Calculated properties

AlCl* → Al* + Cl* on W(110) by optB88-vdW//rev-vdW-DF2 (remark: this method puts whole depositions too far uphill) => ΔE of reaction with adsorbates at infinite separation -0.08 eV
mono-H-terminated Si(100)-(2×1) (one H bonded to each dimer atom), etch step F2(g) → F (on a further Si and a further Si) + F (on the site's own Si), with the surface's Si-Si and Si-Ge parted (the first reaction of F2 near the Si-Ge back bond of (*Ge)2(*GeH)SiH; Ge in place of three of the site's Si neighbours), A = 1.18 nm² per surface cell by HSE06-D3(BJ)//r2SCAN+rVV10 (remark: not checked against measurements) => E(product) − E(separated reactants) -5.55 eV
the reaction RuO2* → RuO* + O* on Ru(10-11) by r2SCAN+rVV10//rev-vdW-DF2 (remark: this method puts whole depositions too far uphill) => ΔE of reaction with adsorbates at infinite separation -0.12 eV
*O₃ → *O₂ + *O on Rh(111) predosed with oxygen to 9.9 atoms nm⁻², lateral cell area: 1.01 nm² by r2SCAN+rVV10//rev-vdW-DF2 (remark: not checked against measurements; the layer rearranges into a higher form than its reference, and a lower one may exist; it may split as it lands; the search may have missed a lower arrangement of the layer; the slab's lower magnetic state isn't used) => ΔE of reaction with adsorbates at infinite separation -1.58 eV